DFT results

Formula; System; Theory; Distance from the copper centre to a ligand oxygen atom [Å]; Smallest oxygen–copper–oxygen angle [deg]; Largest O–Cu–O bond angle [deg]
gaseous Cu(O2CH)2; name: bis(formato)copper; ωB97X-D3(BJ); 1.988; 66; 180